Calculated properties

DFT (PBEsol) predicts that diffusion of the pair of substitutional Ru and a vacancy on Al sites along the Σ5 (310)[001] symmetric tilt grain boundary in CsCl-type RhAl (remark: not checked against measurements; not relaxed in its magnetic state) has a defect segregation energy, E_seg, from the RhAl bulk to the boundary (negative for attraction) of -1.37 eV.
DD-r2SCAN predicts that the As–P complex (AsSi–PC) in 4H-SiC (P6₃mc, #186) (at the h site of C and the k site of Si, spin moment 1 μB in charge state +1 and 0 μB in charge state 0) (remark: one charge is never the lowest (negative U); the same atoms are lower as another defect) has a total mass-weighted distortion ΔQ (+1/0) of 2.18 amu^½ Å and a max. atomic displacement, +1/0 of 0.24 Å.
r2SCAN+rVV10 gives the short-circuited Cr/PbZr₀.₅Ti₀.₅O₃/Cr heterostructure (tetragonal P4mm film, all layers (001)-oriented) (16 cation planes thick, ending in (Zr,Ti)O2 below and PbO above, ordered alloy, bcc Cr strained to fit the film, abrupt single-domain model, polarized away from the top interface) (remark: not checked against measurements) a mid-film strain along the film normal, referenced to bulk with identical in-plane lattice constants of 0.0 % and a bulk-averaged out-of-plane polar cation–anion offset Δz_bulk of 0.42 Å.
r2SCAN+rVV10 predicts that the etch step H(g) → H (on its neighbour C), with the surface's C-C parted (the first reaction of H• near the C-C back bond of (*C)2(*CH)CH) on diamond(100)-(2×1), with one H on each dimer atom (1.01 nm² cell) (remark: this method missed its lab check on barriers; another bond may react more easily; semilocal DFT tends to lower or remove radicals' barriers) has an energy barrier from the adsorbed state of 1.48 eV, a saddle-point energy relative to the separated reactants of 1.38 eV, a reverse barrier of 0.86 eV and an overall energy barrier (largest energy rise from any state to any later state) of 1.48 eV.
r2SCAN meta-GGA gives an O atom (bonded to 2 In and 2 Zn; 2.40 Å from the defect) at an O vacancy holding one H (charge +1; as H on metal; the missing O was bonded to 1 Ga and 3 Zn; nearest metals Ga at 1.7 Å, Zn at 2.0 Å, Zn at 2.1 Å, Zn at 2.6 Å and Zn at 3.4 Å) in amorphous indium gallium zinc oxide with an atomic ratio of In:Ga:Zn = 1:3:6 (remark: such values missed their lab check; a learned potential made the glass) a ¹⁷O quadrupole coupling constant (C_Q) of 1.40 MHz and an asymmetry parameter of the nuclear quadrupole interaction of 0.57.
r2SCAN+rVV10 predicts that a Si atom (bonded to 4 O, and to N of the surface) of intact adsorbed Si(OEt)4 on bare TiN(100) (coverage 0.86 per nm²) has a shortest Si–O bond length of 1.68 Å, a maximum Si–O bond length of 1.78 Å, an adsorbate–surface Si–N bond length of 1.82 Å and a z coordinate relative to the highest non-hydrogen atom of the slab without adsorbate of 2.1 Å.
ωB97M-V//ωB97X-D3(BJ) gives the gas-phase protolysis of the rhodium amidinate Rh(Me-amd)(CO)₂ by N₂H₄ to give Rh(NH₂NH)(CO)₂ + HMe-amd (HMe-amd: N,N'-dimethylacetamidine, Me-amd: N,N'-dimethylacetamidinate) (remark: this method missed its lab check on transition metals' reaction enthalpies) a ΔH_rxn at 298 K of 39.2 kJ mol⁻¹, a molar Gibbs energy change on reaction at 100 °C and a pressure of 1 bar of 30.3 kJ mol⁻¹, a molar Gibbs energy change on reaction at 200 °C and a pressure of 1 bar of 26.9 kJ mol⁻¹, a molar Gibbs energy change on reaction at 300 °C and a pressure of 1 bar of 23.3 kJ mol⁻¹ and a molar Gibbs energy change on reaction at 400 °C and a pressure of 1 bar of 19.5 kJ mol⁻¹.
G₀W₀@r2SCAN + r2SCAN+rVV10 relaxation energies gives interstitial Pt in ZnTe (F-43m) (remark: a lower state may be missing; spin-orbit coupling matters here, and is left out; less sure for a partly filled d or f shell; a charge may not be stable; not converged with the cell's size; not checked against measurements) an acceptor ionization energy (-/0) of 2.52 eV and a double acceptor level (2-/-) above Ev of 2.50 eV.